Simulation summary

optB88-vdW run on TiHfLaKO₆ in Pm, (1,1) superlattice finished: ΔEf = -3.64 eV/atom
optB88-vdW run on InGaSeTe, sheet, two layers, turned 180°, Te over a hollow (remark: doubtful) finished: electron affinity = 4.94 eV